Computed values

- BiCuMo2O8 (space group C2/m): r2SCAN+rVV10 formation energy -1.78 eV atom⁻¹
- trigonal Cs₄TeO₈Se (space group P3m1), NM calculation: HSE06 formation energy -1.40 eV atom⁻¹
- cubic Zn₃Ta (space group Pm3̄m): PBEsol formation energy -0.09 eV atom⁻¹
- monoclinic V₆SiC₃ (space group P2₁/m): r²SCAN formation energy -0.55 eV atom⁻¹
- CaO2 (space group C2/c): r2SCAN0 formation energy -2.13 eV atom⁻¹; vs lab value: CaO2 (I4/mmm): formation enthalpy = -661 kJ/mol, or -2.28 eV/atom (298 K)
- tetragonal RuThSi₃ (space group I4mm): r²SCAN formation energy -0.74 eV atom⁻¹
- tetragonal CoBa₃O₅ (space group I4/mcm): r2SCAN+U formation energy -2.40 eV atom⁻¹
- rhombohedral Sn₂NbSbP₆O₂₄ (space group R3): r2SCANh formation energy -2.30 eV atom⁻¹